When a Br-on-S substitution in Bi₂Rh₃S₂ (I2₁3) (1 in every 8 substituted) is calculated with PBEsol, the ΔE_sub is 0.8 eV.